Within scalar-relativistic ωB97M-V, the isolated neutral Nb–Xe diatomic system (unrestricted formalism, lowest electronic state obtained) (remark: unlike r2SCAN's) is found to have a net number of unpaired electrons at 1.8 Å of 3.

Within scalar-relativistic r²SCAN, the isolated neutral Cr–Br diatomic system (unrestricted formalism, lowest electronic state obtained) is found to have a net number of unpaired electrons at 0.6 Å of 1, a net number of unpaired electrons at 0.7 Å of 3, a net number of unpaired electrons at 0.8 Å of 3, a net number of unpaired electrons at 0.9 Å of 3, a net number of unpaired electrons at 1 Å of 3 and a net number of unpaired electrons at 1.1 Å of 5.